amorphous-phase InGaZnO4, O atom (bonded to 1 In, 1 Ga and 1 Zn; to 1 In, 1 Ga and 2 Zn without the defect; 2.19 Å from the defect) at an O vacancy (charge +2; the missing O was bonded to 1 In, 1 Ga and 1 Zn; nearest metals Zn at 2.0 Å, Ga at 2.3 Å, In at 2.5 Å, Ga at 3.1 Å and Ga at 3.3 Å) | DFT-r2SCAN (remark: such values missed their lab check; a learned potential made the glass) | quadrupole coupling C_Q of ¹⁷O 4.10 MHz | field-gradient asymmetry η 0.51